VMoN2 [P63/mmc], (11-20) surface, 6.9 Å film | AM05 (remark: doubtful: it includes the strain energy of another functional's geometry) | surface energy 2.82 J/m²
CsLi2Cl3 [Cmcm], (110) surface, 14.6 Å film | MACE-MPA-0+D3(BJ) (machine-learned potential) | surface energy 0.23 J/m²
Ge2 Si2 Ta1 W1 [No. 38], (010) surface, 4.6 Å thick | DFT (r2SCAN) (remark: doubtful: it includes the strain energy of another functional's geometry) | surface energy 1.89 J/m²
Ge6 Hf1 Ta2 [No. 21], (001) surface, 13.7 Å thick | DFT (PBEsol) | surface energy 2.15 J/m²
Al1 Ta1 [No. 187], (11-20) surface, 7.3 Å thick | DFT (PBE) | surface energy 2.10 J/m²
Ag2 Al1 Cu1 [No. 156], (11-20) surface, 4.2 Å thick | DFT (PBEsol) | surface energy 1.36 J/m²
C1 Ge2 Si3 [No. 119], (100) surface, 3.6 Å thick | DFT (LDA) (remark: doubtful: it includes the strain energy of another functional's geometry) | surface energy 1.01 J/m²
chalcopyrite LiInTe2 [I-42d], (110) surface, 6.9 Å film | PET-OMAD-S (machine-learned potential) | surface energy 0.33 J/m²
yttrium tetraboride (YB₄) [No. 127], (100) surface, 10.5 Å thick | DFT (LDA) | surface energy 2.89 J/m²
rock-salt RbBr [Fm-3m], (001) surface, 10.2 Å film | SCAN (remark: doubtful: it includes the strain energy of another functional's geometry) | surface energy 0.12 J/m²
dibarium nitride (Ba₂N) [No. 166], (11-20) surface, 3.9 Å thick | DFT (r2SCAN) (remark: doubtful: it includes the strain energy of another functional's geometry) | surface energy 0.21 J/m²
Os [P63/mmc], (10-11) surface, 12.5 Å film | PET-OMat-S (machine-learned potential) | surface energy 3.28 J/m²
O'3-NaNiO2 [C2/m], (100) surface, 10.1 Å film | SevenNet-0 (machine-learned potential) | surface energy 1.01 J/m²
AuIn2 [Fm-3m], (111) surface, 11.6 Å film | DFT (LDA) (remark: doubtful: it includes the strain energy of another functional's geometry) | surface energy 0.76 J/m²
zirconium orthogermanate (ZrGeO₄) [No. 119], (100) surface, 7.7 Å thick | DFT (PBEsol) (remark: doubtful: it includes the strain energy of another functional's geometry) | surface energy 0.88 J/m²
Pb1 Si1 Zr2 [No. 31], (100) surface, 8.0 Å thick | MACE-MPA-0 (machine-learned potential) | surface energy 1.28 J/m²